Calculated properties

According to r²SCAN+rVV10, C13H13N3OS (space group P21) has an occupation n_2p per N atom of 3.3, a normalized first moment of the occupied N 2p projected density of states about the VBM of -5.76 eV, an occupation n_3p per S atom of 4.4 and a normalized first moment of the occupied S 3p projected density of states about the VBM of -1.51 eV. According to r2SCAN meta-GGA, Au4Zn3 intermetallic (space group #148) has an occupation n_5d per Au atom of 9.8, an occupied Au 5d band center relative to the Fermi level of -4.96 eV, an occupation n_3d per Zn atom of 10 and an occupied Zn 3d band center relative to the Fermi level of -7.85 eV.